With r2SCAN+rVV10 on rescaled rev-vdW-DF2 geometries, we obtain for Pd in place of one Ti atom 4.5 Å below the Ti(0001) surface (remark: the same calculation in rev-vdW-DF2 missed its lab check on pure metals; magnetic, but relaxed without spin) a substitution energy (Pd taken from solid Pd, Ti returned to solid Ti) of -0.89 eV.
Calculations on aqueous [Co(H2PO4)3(H2O)3]⁻ (octahedral, quartet, ligand bound by 3 phosphoryl O, protonated at phosphoryl O ×6; ligand, in any protonation state: phosphate) with ωB97M-V/SMD//B3LYP-D4 with no outer waters yield a lowest Wiberg bond order from Co to the ligand's phosphoryl O of 0.15, a highest Wiberg bond order from Co to the ligand's phosphoryl O of 0.20 and a Wiberg bond order from Co to water of 0.15.
Calculations on a F dopant on an O site neighboring a Si dopant on a Zr site in monoclinic ZrO2 (P21/c, monoclinic) (charge 0, spin 1/2, on the O site with 4 Zr at a mean 2.21 Å, about C1 symmetry, nucleus: Si with 3 O at 1.66 to 1.68 Å, part of the defect and with the most spin) with PBEsol on HSE06 geometries (remark: this charge is never the stable one; the isotropic part lacks core polarization) yield an isotropic ²⁹Si hyperfine coupling a of -1465 MHz and an axial ²⁹Si hyperfine coupling b (A∥ = a + 2b) of -54.7 MHz.
Calculations on gaseous OsF4 (name: osmium tetrafluoride) with G0W0@ωB97X-D3(BJ)//ωB97X-D3(BJ) (remark: not checked against measurements; a ground state's spin is unsure) yield a binding energy of occupied level 7 (counted from the highest, with levels of like energy grouped) of 15.3 eV, a binding energy of occupied level 8 (counted from the highest, with levels of like energy grouped) of 15.6 eV, a binding energy of occupied level 9 (counted from the highest, with levels of like energy grouped) of 15.9 eV, a binding energy of occupied level 10 (counted from the highest, with levels of like energy grouped) of 15.9 eV, a binding energy of occupied level 11 (counted from the highest, with levels of like energy grouped) of 16.2 eV and a binding energy of occupied level 12 (counted from the highest, with levels of like energy grouped) of 17.3 eV.
Calculations on Si3H8 adsorbate on Co/Si-terminated CoSi(100) with a preadsorbed Me-amd density of 3.2 nm⁻² (1.56 nm² cell, Me-amd: N,N'-dimethylacetamidinate) with rev-vdW-DF2 (remark: it may split as it lands; the layer has a lower arrangement that the search missed) yield a net Bader charge on the adsorbate of -0.18 e, a work function change on adsorption of 0.52 eV and a highest harmonic wavenumber of the adsorbate of 2144 cm-1.
Calculations on Al(CH3)F2 on the mixed aluminum/ruthenium-terminated RuAl (110) surface with detailed balance with unit sticking on optB88-vdW//rev-vdW-DF2 (remark: the same calculation in rev-vdW-DF2 missed its lab check on binding energies) yield a log10 of the desorption rate constant in s⁻¹ (200 °C) of 0.4, a log10 of the desorption rate constant in s⁻¹ (300 °C) of 3.4 and a log10 of the desorption rate constant in s⁻¹ (400 °C) of 5.4.
With B2GP-PLYP-D3(BJ)//ωB97X-D3(BJ), we obtain for the gas-phase dissociative ionization e⁻ + Zr(NHtBu)(OMe)3 → Zr(NHtBu)(OMe)2 + OCH3⁺ (rearranged) + 2 e⁻ (remark: not checked against measurements) a thermochemical threshold energy at 0 K of 12.11 eV.
With RPBE on r2SCAN geometries, we obtain for Fe migration by the interstitial mechanism in MoP (P-6m2) a magnetic moment of Fe (in the lowest state) of 0.42 μB.
Calculations on the band of the antisymmetric C-H stretch of CH3 bonded to C (2 modes per cell) at the reacting site before the step O-H* + O-Ru(EtCp)* → (O)2Ru* + EtCpH (earlier: Ru(EtCp)(dmpd) binds at O-H and loses dmpd as Hdmpd; dmpd = 2,4-dimethylpentadienyl) on amorphous SiO2 slab bearing 4.1 OH per square nanometer of surface (cell covering 1.5 square nanometres) with rev-vdW-DF2 (remark: one small patch, and a learned potential made the glass) yield a mean length of the stretching bonds of 1.102 Å.
With r²SCAN, we obtain for an In atom (neighbours O at 2.08, 2.19, 2.19, 2.21, 2.27 and 2.47 Å; nearest metal Ga at 3.12 Å; 3.1 Å from the defect) at interstitial H (charge +1; as a hydroxyl; nearest metals Ga at 2.4 Å, In at 2.6 Å, In at 2.7 Å, In at 2.9 Å and Ga at 3.1 Å) in amorphous indium-gallium oxide (1:2 In:Ga) (remark: such values missed their lab check, which had only other elements; a learned potential made the glass; the sign means little, as η is near 1) a quadrupole coupling C_Q of ¹¹⁵In of -219 MHz and a field-gradient asymmetry η of 0.99.
With G0W0@ωB97X-D3(BJ)//ωB97X-D3(BJ), we obtain for gaseous SbH(iPr)2 (name: hydridodiisopropylantimony) a binding energy of occupied level 1 (counted from the highest, with levels of like energy grouped) of 8.5 eV.
Calculations on a Si dopant on a Hf site neighboring a Ta dopant on a Hf site in HfZrO4 (Pc, monoclinic) (polar orthorhombic phase, Hf and Zr in alternate (001) planes, charge 0, spin 1/2, about C1 symmetry, nucleus: Zr with 7 O at 2.06 to 2.26 Å, 3.35 Å from the atom with the most spin) with r2SCAN on HSE06 geometries (remark: this charge is never the stable one) yield a net spin on the atom (in its Voronoi cell) of 0.028 electrons.
Calculations on the reaction Hf(N(CH3)2)(NH2)(Cp)* → Hf(HN(CH3)2)Cp(NH)* on Hf/N-terminated HfN(100) with harmonic transition-state theory on r2SCAN+rVV10//rev-vdW-DF2 (remark: the same calculation in rev-vdW-DF2 missed its lab check on barriers) yield a log10 of the forward rate constant in s⁻¹ (200 °C) of -8.0, a log10 of the forward rate constant in s⁻¹ (300 °C) of -4.3, a log10 of the forward rate constant in s⁻¹ (400 °C) of -1.6 and a log10 of the backward rate constant in s⁻¹ (300 °C) of 8.4.
Calculations on the band of the bend of OH bonded to two Al and Hf (the higher in wavenumber of 2 such; 2 modes per cell) at the reacting site after the step O-H* + HfBr4 → O-HfBr3* + HBr on hydroxyl-covered (0001) face of alpha-Al2O3 with 15.3 bridged OH groups/nm² (cell covering 1.4 square nanometres) with rev-vdW-DF2 (remark: such values missed their lab check in r2SCAN+rVV10; the product may have lower forms) yield a harmonic wavenumber (intensity-weighted mean) of 1099 cm-1.
With G0W0@ωB97X-D3(BJ)//ωB97X-D3(BJ), we obtain for gaseous MoO(NMe2) (name: (dimethylamido)oxomolybdenum) (remark: not checked against measurements) a binding energy of occupied level 13 (counted from the highest, with levels of like energy grouped) of 13.2 eV, a binding energy of occupied level 14 (counted from the highest, with levels of like energy grouped) of 13.8 eV, a binding energy of occupied level 15 (counted from the highest, with levels of like energy grouped) of 14.5 eV, a binding energy of occupied level 16 (counted from the highest, with levels of like energy grouped) of 15.8 eV, a binding energy of occupied level 17 (counted from the highest, with levels of like energy grouped) of 16.1 eV and a binding energy of occupied level 18 (counted from the highest, with levels of like energy grouped) of 16.5 eV.
Calculations on Ti substituting Co at the coincidence heterointerface of B20-structure CoSi(001) with O-terminated α-quartz SiO2(0001) (one solute per 1.54 nm² of interface, lattice-matched at 8:7 surface cells with a 0° twist, mismatch strain of 2.9% and 1.8% taken up by SiO2) with RPBE (remark: the same calculation in r2SCAN missed its lab check; an idealized interface, with no sites tried inside the SiO2; the partner has distorted; the host has moments that may be an artifact; the interface was relaxed in a higher electronic state; the conductor would break within itself first; the fracture surfaces are metastable; the bare oxygen-rich face may have a lower form) yield a Rice-Wang change in the work of separation per solute atom (negative if embrittling) (solute on the CoSi fracture surface) of 0.40 eV.
With ωB97M-V/SMD//B3LYP-D4, we obtain for the Ge(OH)F2-GeH3 + CH3COOOH reaction (aqueous Ge-Ge oxidation, cluster model of Ge) (3 further explicit waters, etchant at 1 mol/L, a second alternative to the lowest path found, multistep oxidation) (remark: this method missed its lab check; rough, as a constrained structure stands in for a saddle; ωB97M-V's barriers for Ge and SiGe are far above those from measured etch rates) a Gibbs energy barrier at 25 °C (largest rise from the reactants or any minimum reached first) of 100.5 kJ/mol.
Calculations on one impact of a neutral 25 eV Ar atom on initially bare TiN(100), after 11.2 exchanges per nm² of N for 2 O (incident along the normal, aimed at a point 0.1 Å from the highest Ti atom, on a line that passes 0.10 Å from Ti at the top and 1.69 Å from O 0.4 Å above the top, slab at 0 K) with r2SCAN molecular dynamics (remark: one trajectory, not a mean) yield a kinetic energy of the atoms that stay (at the run's end, after 540 fs) of 3.71 eV, a gain in potential energy (at the run's end, after 540 fs) of 4.33 eV and an energy carried off by the damping that stands for the surrounding solid (at the run's end, after 540 fs) of 13.92 eV.
Calculations on the surface reaction Al(CH3)2Cl(ads) → Al(CH3)2(ads) + Cl(ads) on Al/Co-terminated CoAl(110) initially covered with CH3 at 6.6 per nm² (0.91 nm² of surface per periodic cell) with RPBE//rev-vdW-DF2 (remark: the layer rearranges into a higher form than its reference, and a lower one may exist; an adsorbed state may be short-lived; the barrier may be too high, as the path starts above the reactants' lowest state; the saddle has no imaginary mode on a rigid slab) yield a reverse activation barrier from the separately adsorbed products of 0.77 eV.
With r2SCAN+rVV10//rev-vdW-DF2, we obtain for AlH(CH3)2 adsorbed on Al/Sc-terminated Al3Sc(111) precovered with 2.5 acac per nm² (2.03 nm² cell, acac: acetylacetonate) (remark: the same calculation in rev-vdW-DF2 missed its lab check on clean surfaces) an adsorption energy (negative if bound) of -1.27 eV.
With r²SCAN, we obtain for cubic ZnS (F-43m) doped with Al on 6.25% of the Zn sites (1.6×10²¹ cm⁻³) (periodically repeated neutral dopants, lattice constants fixed at the undoped r2SCAN values, no SOC) (remark: not checked against measurements; the sampled k-points may miss some valleys) a Fermi level above the conduction band edge (undoped host with as many electrons in jellium) of 1.183 eV.
Calculations on the fourth transition state in the aqueous cleavage of the Si-O bond of SiF3-OSi(NH2)3 (a cluster model of silicon oxynitride) by H3PO4 (3 further explicit waters, etchant at 1 mol/L, associative path; at this point: H transfer) with B3LYP-D4/C-PCM yield a Si-O distance (bond to the leaving group) of 1.888 Å and a magnitude of the imaginary frequency of 569 cm-1.
Calculations on a surface Ru atom (bonded to H and 9 Ru; level with the adsorbate-free surface's top heavy atom) beside intact adsorbed (3-aminopropyl)triethoxysilane on clean (0001) surface of ruthenium (adsorbed at a surface density of 0.63 × 10¹⁴ per cm²) with RPBE ΔSCF on r2SCAN+rVV10 geometries (remark: its lab check passed, but had no case like this) yield a core-level Ru 3d5/2 binding energy (from the Fermi level, calibrated to one measured line) of 279.66 eV and a core-level Ru 3d5/2 binding-energy shift (relative to the substrate's own line) of -0.34 eV.
Calculations on a Co dopant on a Ti site in rutile TiO2 (P42/mnm, tetragonal) (spin magnetic moments of 4 and 3 μB in charge states -1 and -2, respectively) with HISS (remark: the spin is unsure; depends on the cell's size; such barriers missed their lab check, and real ones can be far lower) yield a classical capture barrier from the configuration-coordinate curves (electron capture at charge -1) of 0.88 eV and a Marcus capture barrier (electron capture at charge -1) of 0.75 eV.
With CCSD(T)//ωB97X-D3(BJ), we obtain for the gas-phase dissociative electron attachment e⁻ + GaCl3(SMe2) → GaCl2(SMe2)⁻ + Cl (remark: not checked against measurements) a thermochemical threshold energy at 0 K of 1.92 eV.
Calculations on the reaction Si3H8* → SiH3SiH2* + SiH3* on Si-terminated CoSi2(111) precovered with 0.7 iPr-dad per nm² (1.49 nm² cell, iPr-dad: 1,4-diisopropyl-1,4-diazabutadiene) with rev-vdW-DF2 yield a Si-Si distance in the transition state (breaking bond) of 2.58 Å, a magnitude of the transition state's imaginary frequency (rigid slab) of 168 cm-1, a net Bader charge on the adsorbate in the transition state of -0.07 e and a zero-point correction to the forward barrier of -0.03 eV.
With RPBE, we obtain for diffusion of the pair of substitutional B and a vacancy on Si sites along the (114)[1-10] symmetric tilt grain boundary in C11b WSi2 (remark: not checked against measurements) a segregation energy from the same defect in bulk WSi2 (negative if bound) of -2.73 eV.
Calculations on Si–N bond cleavage by aqueous H2F3⁻ in the silicon nitride cluster model Si(NHSiH3)(NH2)2-NHSiH3 (explicit solvation by 3 further H2O, 1 mol dm⁻³ etchant, by an associative mechanism) with ωB97M-V/SMD//B3LYP-D4 (remark: this method missed its lab check) yield an electronic energy of the third intermediate relative to the separated reactants (adduct) of -168.9 kJ/mol, an electronic energy of the fourth transition state relative to the separated reactants (H transfer) of -129.6 kJ/mol, an electronic energy of the fourth intermediate relative to the separated reactants (adduct) of -131.1 kJ/mol, an electronic energy of the fifth transition state relative to the separated reactants (H transfer) of -116.2 kJ/mol, an electronic energy of the fifth intermediate relative to the separated reactants (adduct) of -134.1 kJ/mol and an electronic energy of the sixth transition state relative to the separated reactants (Si-N breaks) of -119.7 kJ/mol.
Calculations on CH2OH adsorbed on Ir(111) precovered with 2.5 Me-amd per nm² (1.61 nm² cell, Me-amd: N,N'-dimethylacetamidinate) with r2SCAN+rVV10//rev-vdW-DF2 (remark: the same calculation in rev-vdW-DF2 missed its lab check on clean surfaces; the clean surface's cell may differ in width) yield a change in adsorption energy from the clean surface (positive if weaker) of 0.20 eV.
With HSE06 (partly with r2SCAN force constants) + T-matrix and Boltzmann transport, we obtain for a W dopant on an In site in ZnInGaO4 (R3m, rhombohedral) (ordered cell, defect charge +2, 1 unpaired e⁻, free-carrier scattering omitted, nd = 1e20 cm⁻³, isotropic average) (remark: the same calculation in r2SCAN missed its lab check on dopants that give free carriers; the defect's scattering is probably a little low; leaves out scattering by the defect's spin or reorientation; the change in the bonds probably reaches beyond the atoms calculated; the real, disordered material conducts heat much less well) a lattice thermal conductivity at 200 K of 30.1 W/(m K), a lattice thermal conductivity at 400 K of 14.1 W/(m K) and a lattice thermal conductivity at 600 K of 9.35 W/(m K).
Calculations on the gas-phase ligand exchange Rh(EtCp)(cod) + Al(CH3)3 → Rh(CH3)(cod) + Al(EtCp)(CH3)2 (cod: 1,5-cyclooctadiene) with ωB97M-V//ωB97X-D3(BJ) (remark: not checked against measurements) yield a reaction enthalpy at 298 K of 158.2 kJ/mol, a Gibbs energy of reaction at 100 °C and 1 bar of 149.1 kJ/mol, a Gibbs energy of reaction at 200 °C and 1 bar of 145.9 kJ/mol, a Gibbs energy of reaction at 300 °C and 1 bar of 142.6 kJ/mol and a Gibbs energy of reaction at 400 °C and 1 bar of 139.1 kJ/mol.
Calculations on the reaction O-H* + Y(EtCp)3 → O-Y(EtCp)2* + EtCpH (first ligand exchange) on hydroxylated bixbyite Y2O3(111), with 3.1 bridging OH per nm² (1.94 nm² cell) with ωB97M-V//r2SCAN+rVV10 (remark: r2SCAN+rVV10 missed its lab check on barriers) yield a transition-state energy (relative to the separated reactants) of -0.66 eV and a reverse barrier (from the adsorbed products) of 0.82 eV.